Computed values

| formula | system | functional | remark | result |
|---|---|---|---|---|
| amorphous SiO2 with 4.1 OH groups/nm² | surface O atom (bonded to Si, and to W of the adsorbate; 0.4 Å below the adsorbate-free surface's top heavy atom; one of 2 alike) beside the adsorbed product of the step O-H* + O-WF5* → (O)2WF4* + HF (earlier: WF6 binds at O-H and loses F as HF), adsorbate coverage of 0.69 per nm² | PBEsol ΔSCF on r2SCAN+rVV10 geometries | its lab check passed, but had no case like this; one small patch, and a learned potential made the glass; the surface is metastable, as it has a lower form; the product may have lower forms | EB(O 1s) (adsorbate-free surface E_vac = 0, calibrated to one experimental line) 538.10 eV; oxygen 1s core-electron binding energy shift (ΔCEBE) from the same level in the substrate -0.06 eV |
| monoclinic HfO2(-111) hydroxylated to 2.3 bridged and 2.3 terminal OH groups/nm² | surface O atom (bonded to 2 Hf, and to Hf of the adsorbate; 0.7 Å below the adsorbate-free surface's top heavy atom) beside the adsorbed product of the step O-H* + O-Hf(NMe2)3* → (O)2Hf(NMe2)2* + HNMe2 (earlier: Hf(NMe2)4 binds at O-H and loses NMe2 as HNMe2), adsorbate coverage of 0.76 per nm² | r2SCAN ΔSCF on r2SCAN+rVV10 geometries | its lab check passed, but had no case like this; the product may have lower forms | EB(O 1s) (adsorbate-free surface E_vac = 0, calibrated to one experimental line) 534.78 eV; oxygen 1s core-electron binding energy shift (ΔCEBE) from the same level in the substrate -0.42 eV; O 1s XPS shift due to initial-state effects, measured from the substrate's own peak -0.54 eV; O 1s XPS shift due to final-state effects, measured from the substrate's own peak 0.12 eV |
| amorphous Al2O3 with 7.2 OH per nm² | surface O atom (bonded to 2 Al, and to C of the adsorbate; 0.9 Å below the adsorbate-free surface's top heavy atom) beside reacted CH2 (turned into CH3 (with H from the slab, on O)), coverage 0.90 per nm² | HSE06 ΔSCF on r2SCAN+rVV10 geometries | one small patch, and a learned potential made the glass; the surface is metastable, as it has a lower form; other products may be lower | EB(O 1s) (adsorbate-free surface E_vac = 0, calibrated to one experimental line) 537.63 eV; oxygen 1s core-electron binding energy shift (ΔCEBE) from the same level in the substrate 1.64 eV |